{"compound": "baddeleyite-type hafnia", "system": "vacancy-Sn pair (V(O)–Sn(Hf)), on the O site with 3 Hf neighbours at a mean 2.08 Å, net spin 1 μB at charge +1 and 0 μB at charge 0", "method": "r2SCAN", "remark": "one charge is never the lowest (negative U); the host also self-traps holes; such barriers missed their lab check, and real ones can be far lower", "height of the crossing point above the initial-state minimum in the configuration coordinate diagram, hole capture at q = 0 [eV]": 0.13, "ΔE_b for h⁺ capture (Marcus), initial charge state 0 [eV]": 0.10}
{"compound": "wurtzite GaN", "space_group": "P63mc", "system": "Mo on Ga's site, net spin 0 μB at charge +3 and 1 μB at charge +2", "method": "HSE06", "remark": "from an extrapolated curve; such barriers missed their lab check, and real ones can be far lower", "electron capture barrier E_b (classical, CCD, initial charge state q = +3) [eV]": 1.27}